First-principles data

Task: estimate the PET-OMAD-S (machine-learned potential) result for Ta2NbWC4 [P4mm].
Answer: average volume per atom 10.8 Å^3/atom

Task: estimate the r²SCAN result for orthorhombic YGa4 [Imma].
Answer: average volume per atom 18.7 Å^3/atom

Task: estimate the GAM result for In_Zn in rhombohedral YSc2Pd4Zn [R-3m] (1 out of 4).
Answer: near-Fermi-level density of states (DOS, window half-width ≈ 0.4 eV) 0.724 states/eV per atom

Q: What does r2SCAN+D4 give for the trigonal BaTlAs(11-20) surface [P3m1] (6.9 Å thick)?
A: The surface energy γ is 0.54 J m⁻².